compound  space group  system  method  half-trace of the in-plane stress tensor (compression negative) [GPa]
AgAu2N  P4/mmm  biaxially strained by +0.5% in the (001) plane  DFT (PBE)  1.144
ordered Ge0.25Si0.75  Pm  under biaxial strain of -4.5% in the (001) plane, other dimensions fixed  DFT (PBE)  -11.46
TiGeSiO6  P2  biaxially strained by -3% in the (001) plane  DFT (r2SCAN)  -4.057
cubic Laves phase Au2Pb  -  biaxially strained by +2% in the (001) plane  DFT (r2SCAN)  1.301